Within a dielectric-dependent hybrid with spin–orbit coupling, Ba0.5Pb0.5HfO3/LaInO3 on Ba0.5Pb0.5HfO3(001) is found to have a VBO (Ba0.5Pb0.5HfO3 − LaInO3) of 0.314 eV, a computed bandgap of Ba0.5Pb0.5HfO3 of 4.485 eV and a computed bandgap of LaInO3 of 4.757 eV.
Within HSE06 with spin–orbit coupling, the InxGa1−xN (x = 0.0625)/AlxGa1−xN (x = 0.6875) interface, (0001) orientation, at the in-plane lattice constant of GaN (remark: this method failed a lab check: barrier for holes) is found to have a VBO (In0.0625Ga0.9375N − Al0.6875Ga0.3125N) of 0.491 eV.
β-AlIn0.25Ga0.75O3/β-Al0.25Ga1.75O3 on β-AlIn0.25Ga0.75O3(−201) was studied in a dielectric-dependent hybrid with spin–orbit coupling (remark: this method failed a lab check: barrier for holes), where its VBO (β-AlIn0.25Ga0.75O3 − β-Al0.25Ga1.75O3) equals -0.004 eV.
the CaZrO3/BaTiO3 interface, (001) orientation, at the in-plane lattice constant of CaZrO3 was studied in a dielectric-dependent hybrid with spin–orbit coupling, where its VBO (CaZrO3 − BaTiO3) equals -0.822 eV, its computed bandgap of CaZrO3 equals 6.155 eV and its computed bandgap of BaTiO3 equals 3.166 eV.
the PbZrO3/KTaxNb1−xO3 (x = 0.75) interface, (001) orientation, at the in-plane lattice constant of BiScO3 was studied in a dielectric-dependent hybrid with spin–orbit coupling, where its VBO (PbZrO3 − KTa0.75Nb0.25O3) equals 0.847 eV, its computed bandgap of PbZrO3 equals 3.343 eV and its computed bandgap of KTa0.75Nb0.25O3 equals 3.378 eV.
the CdSe/AlSb interface, (110) orientation, at the in-plane lattice constant of GaSb was studied in HSE06 with spin–orbit coupling, where its VBO (CdSe − AlSb) equals -1.237 eV, its computed bandgap of CdSe equals 1.389 eV and its computed bandgap of AlSb equals 1.433 eV.
the LaAlxLu1−xO3 (x = 0.25)/BaxSr1−xHfO3 (x = 0.5) interface, (001) orientation, at the in-plane lattice constant of Ba0.5Sr0.5HfO3 was studied in a dielectric-dependent hybrid with spin–orbit coupling, where its VBO (LaAl0.25Lu0.75O3 − Ba0.5Sr0.5HfO3) equals 0.833 eV, its computed bandgap of LaAl0.25Lu0.75O3 equals 6.322 eV and its computed bandgap of Ba0.5Sr0.5HfO3 equals 6.000 eV.
the Na0.5Ag0.5Ta0.5Nb0.5O3/LaAlO3 interface, (001) orientation, at the in-plane lattice constant of Na0.5Ag0.5Ta0.5Nb0.5O3 was studied in a dielectric-dependent hybrid with spin–orbit coupling, where its VBO (Na0.5Ag0.5Ta0.5Nb0.5O3 − LaAlO3) equals 0.535 eV, its computed bandgap of Na0.5Ag0.5Ta0.5Nb0.5O3 equals 2.945 eV and its computed bandgap of LaAlO3 equals 5.332 eV.
BiGa0.25Sc0.75O3/SrTiO3 on SrTiO3(001) was studied in a dielectric-dependent hybrid with spin–orbit coupling, where its VBO (BiGa0.25Sc0.75O3 − SrTiO3) equals 0.712 eV, its computed bandgap of BiGa0.25Sc0.75O3 equals 3.510 eV and its computed bandgap of SrTiO3 equals 3.447 eV.
the AlxGa1−xN (x = 0.5)/AlxGa1−xN (x = 0.0625) interface, (0001) orientation, at the in-plane lattice constant of GaN was studied in HSE06 with spin–orbit coupling (remark: this method failed a lab check: barrier for holes), where its VBO (Al0.5Ga0.5N − Al0.0625Ga0.9375N) equals -0.282 eV.
Within HSE06 with spin–orbit coupling, the Al0.1875Ga0.8125P0.5Sb0.5/ZnS1−xSex (x = 0.625) interface, (110) orientation, at the in-plane lattice constant of Ge is found to have a VBO (Al0.1875Ga0.8125P0.5Sb0.5 − ZnS0.375Se0.625) of 1.437 eV, a computed bandgap of Al0.1875Ga0.8125P0.5Sb0.5 of 1.050 eV and a computed bandgap of ZnS0.375Se0.625 of 2.409 eV.
Within a dielectric-dependent hybrid with spin–orbit coupling, the β-(AlxGa1−x)2O3 (x = 0.75)/β-(AlxGa1−x)2O3 (x = 0.375) interface, (001) orientation, at the in-plane lattice constant of β-Al0.75Ga1.25O3 (remark: this method failed a lab check: barrier for holes) is found to have a VBO (β-Al1.5Ga0.5O3 − β-Al0.75Ga1.25O3) of -0.225 eV.